[r2SCAN ΔSCF] wurtzite aluminium nitride, Mg-for-Al substitution next to a Sc-for-Al substitution (Mg_Al–Sc_Al), charge -1, atom: N with 2 Al at 1.83 Å, 1 Sc at 2.00 Å and 1 Mg at 2.04 Å, 2.0 Å from the defect (remark: such values missed their lab check): N 1s core-level binding energy shift from the defect-free crystal = -1.44 eV, initial-state contribution to the N 1s core-level shift relative to the perfect crystal = -1.24 eV, final-state contribution to the N 1s core-level shift relative to the perfect crystal = -0.20 eV
[r2SCAN ΔSCF on r2SCAN+rVV10 geometries] trimethylsilylated α-cristobalite SiO2(101) (2.4 OSiMe3/nm², 2.4 OH/nm²), N atom (in a molecule with no bond to the surface; bonded to C and Mo; one of 2 alike) of intact adsorbed Mo(NtBu)2(NMe2)2, at a coverage of 0.61/nm² (remark: not checked against measurements; one of several forms of this termination): core-level N 1s binding-energy shift (relative to N bonded to C and Mo in gaseous Mo(NtBu)2(NMe2)2) = -0.76 eV, initial-state part of the N 1s shift (relative to N bonded to C and Mo in gaseous Mo(NtBu)2(NMe2)2) = -0.16 eV, final-state (screening) part of the N 1s shift (relative to N bonded to C and Mo in gaseous Mo(NtBu)2(NMe2)2) = -0.60 eV